compound, space group, case, functional, result
Ti3Ta2C5 (010) surface, "Immm, orthorhombic", thickness t = 4.4 Å, r2SCAN, mean nearest-neighbor separation 2.116 Å; film thickness (nucleus to nucleus) 2.289 Å; shortest interatomic distance 2.062 Å
InCsBr3 (001) surface, "P-1, triclinic", thickness t = 8.7 Å, r2SCAN, mean nearest-neighbor separation 2.794 Å; film thickness (nucleus to nucleus) 5.830 Å; shortest interatomic distance 2.599 Å
Sr2PdNiAs4, Amm2, "(010) surface, 11.1 Å film", r2SCAN, mean nearest-neighbor separation 2.606 Å; film thickness (nucleus to nucleus) 9.219 Å; shortest interatomic distance 2.322 Å
Bi2CuO4, I4/mmm, "(100) surface, 7.8 Å film", r2SCAN, mean nearest-neighbor separation 2.056 Å; film thickness (nucleus to nucleus) 5.900 Å; shortest interatomic distance 1.839 Å
AgBaSbSe3 (010) surface, "P21/m, monoclinic", thickness t = 12.7 Å, PBEsol, mean nearest-neighbor separation 2.736 Å; film thickness (nucleus to nucleus) 11.81 Å; shortest interatomic distance 2.553 Å
AlCo2 (100) surface, "Cmmm, orthorhombic", thickness t = 6.0 Å, PBEsol, mean nearest-neighbor separation 2.382 Å; film thickness (nucleus to nucleus) 4.144 Å; shortest interatomic distance 2.327 Å
Mg5In4Al, P4/mmm, "(101) surface, 9.4 Å film", r2SCAN, mean nearest-neighbor separation 3.021 Å; film thickness (nucleus to nucleus) 8.937 Å; shortest interatomic distance 2.809 Å
Cr2ZnC, R-3m, "(11-20) surface, 4.2 Å film", r2SCAN, mean nearest-neighbor separation 2.116 Å; film thickness (nucleus to nucleus) 2.941 Å; shortest interatomic distance 1.938 Å
IrCuS2, -, "(11-20) surface slab, around 14 Å in thickness, indices relative to the ordered structure's axes, outermost Ir exchanged for Rh", PBEsol, mean nearest-neighbor separation 2.175 Å; z_max − z_min of the atomic positions 12.28 Å; distance from a substituted site to the nearest host atom in the film 2.238 Å
PtPdAs4 (001) surface, "P21/c, monoclinic", thickness t = 6.0 Å, r2SCAN, mean nearest-neighbor separation 2.404 Å; film thickness (nucleus to nucleus) 4.212 Å; shortest interatomic distance 2.388 Å
Pt2Hf (101) surface, "I4/mmm, tetragonal", thickness t = 12.7 Å, r2SCAN, mean nearest-neighbor separation 2.728 Å; film thickness (nucleus to nucleus) 11.55 Å; shortest interatomic distance 2.671 Å
SrMgAgAl2, Imm2, "(010) surface, 4.5 Å film", r2SCAN, mean nearest-neighbor separation 2.767 Å; film thickness (nucleus to nucleus) 3.916 Å; shortest interatomic distance 2.579 Å